First-principles data

We ran PBEsol on monoclinic Hg2Pd3 (space group No. 12) (on the lattice of Hg2Ag3) (remark: without LO-TO splitting) and found that its highest zone-center phonon is 131 cm⁻¹. We ran HSE06 on orthorhombic Ca2IrO3 (space group No. 71) (remark: without LO-TO splitting) and found that its highest zone-center phonon is 849 cm⁻¹. When trigonal CsInBiH (space group No. 156) is calculated with r²SCAN (remark: without LO-TO splitting), the highest zone-center phonon is 1411 cm⁻¹. We ran EAM (force field) on orthorhombic TiTa2W3 (space group No. 35) (remark: without LO-TO splitting) and found that its highest zone-center phonon is 253 cm⁻¹.